DFT results

PET-OMAD-S (machine-learned potential) gives Al2TaC2 (space group C2/c) a volume of 11.7 Å³ per atom.
r²SCAN predicts that Ta7W (space group C2/m) (+6.75% shear strain between [010] and [001]) has a mean nearest-neighbor separation of 2.743 Å, a min. W–1NN distance of 2.726 Å and a first-shell W bond distance (max.) of 2.928 Å.